r2SCAN predicts that trigonal Co2NiSb6 (space group P-31m, no. 162) has a density of states at the Fermi level with spin-orbit coupling of 0.47 per eV per atom. r²SCAN+rVV10 predicts that orthorhombic RbCuZrTeSe2 (space group Cmcm, no. 63) has a density of states at the Fermi level with spin-orbit coupling of 0.04 per eV per atom. r2SCAN gives Y3Ir8Zn (space group R3m) a density of states at the Fermi level with spin-orbit coupling of 0.86 per eV per atom and a cohesive energy including spin-orbit coupling of 6.04 eV atom⁻¹. r²SCAN+rVV10 predicts that tetragonal CaBi2 (space group I41/amd, no. 141) has a density of states at the Fermi level with spin-orbit coupling of 0.33 per eV per atom. r2SCAN gives tetragonal Nb2RuAu (space group P4/mmm, no. 123) a density of states at the Fermi level with spin-orbit coupling of 0.69 per eV per atom. r2SCAN predicts that tetragonal LaPtAsO (space group P4/nmm, no. 129) has a density of states at the Fermi level with spin-orbit coupling of 0.34 per eV per atom. r2SCAN gives orthorhombic Pd6AuZn5 (space group Immm, no. 71) a density of states at the Fermi level with spin-orbit coupling of 0.21 per eV per atom. r2SCAN gives tetragonal Fe4CoIrSi2 (space group P-4m2, no. 115) a density of states at the Fermi level with spin-orbit coupling of 0.35 per eV per atom and a cohesive energy including spin-orbit coupling of 5.18 eV atom⁻¹. r²SCAN+rVV10 predicts that orthorhombic La2Te4SeS (space group Amm2, no. 38) has a density of states at the Fermi level with spin-orbit coupling of 0.16 per eV per atom. r2SCAN gives CrCo3Ir12 (space group P4/mmm) a density of states at the Fermi level with spin-orbit coupling of 0.93 per eV per atom and a cohesive energy including spin-orbit coupling of 5.91 eV atom⁻¹. r2SCAN gives monoclinic RuSbP (space group P21/c, no. 14) a density of states at the Fermi level with spin-orbit coupling of 0.52 per eV per atom. r2SCAN predicts that rhombohedral Ti3Mo3Sb2 (space group R32, no. 155) has a density of states at the Fermi level with spin-orbit coupling of 0.48 per eV per atom.